Computed values

| compound | system | method | shortest non-bonded adsorbate H to surface Se distance [angstrom] | largest-magnitude change in C-O bond length on adsorption (signed) [angstrom] | largest-magnitude change in C-H bond length on adsorption (signed) [angstrom] | largest-magnitude change in O-H bond length on adsorption (signed) [angstrom] |
|---|---|---|---|---|---|---|
| acetic acid adsorbed on a free monolayer of WSe2 | 0.66 intact molecules per nm² | r2SCAN+rVV10 | 3.07 | 0.003 | 0.001 | 0.001 |